Q: What does DFT-PBEsol give for Bi2Ba5O2 (C2/m, #12)?
A: The theoretical smallest direct gap is 0.956 eV.

Q: What does DFT-r2SCAN give for a neutral calcium monovacancy (13-fold site) in Zn2Ca3Sr (P4mm, #99) (24-atom cell, from the pure elements)?
A: The defect formation energy is 1.59 eV.

Q: What does GAM give for Ga6PAs5 (Pm, #6)?
A: The theoretical widest gap near the Fermi level is 0.907 eV and the theoretical gap between filled and empty levels is 0.907 eV.

Q: What does SOGGA11 give for a neutral gallium monovacancy in GaN (P4_2/mnm, #136) (32-atom cell, Ga-rich) (remark: doubtful: it includes the strain energy of another functional's geometry)?
A: The defect formation energy is 7.62 eV.